CCSD(T)-corrected RPA+rSE//r2SCAN+rVV10 gives HCl adsorbed on α-quartz SiO2(10-10) with 7.6 vicinal silanols per nm² (coverage 0.76 per nm², intact) (remark: not checked against measurements) an adsorption energy (negative if bound) of -0.29 eV.